Computed values

LiCu2 (331) surface (space group Fd-3m); r2SCAN; surface energy per unit area: 1.3 J/m²
TiGeO4 (space group P-421m); r²SCAN+rVV10; density ρ: 5.19 g cm⁻³; ΔE vs. competing phases: 45 meV atom⁻¹; cohesive energy Ec: 5.97 eV/atom
Zr3TiN4 (space group R-3m); PBEsol; formation energy: -1.9 eV/atom
RbLiSnO2 (space group C2/m); HSE06; calculated min. direct gap: 3.33 eV
Ta3Te4 (space group P63/m), face: (1 0 0), rich: Ta; r²SCAN+rVV10; minimum surface energy among (100) terminations at the Ta-rich end of the chemical potential range: 0.24 J/m²; Φ of the (100) surface (lowest-energy termination, Ta-rich limit): 4.56 eV
Cu2MgGeSe4 (space group I-4); HSE06; volume: 23 A^3/atom
MgHf5N6 (021) surface (space group C2/m), sites: 1; RPA, on RPBE's structures; adsorption energy ΔE_ads of H at the random-phase approximation (RPA) level: -1.43 eV
LiErW2O8 (space group P2/c), (011) surface; r2SCAN; surface energy per unit area: 0.6 J/m²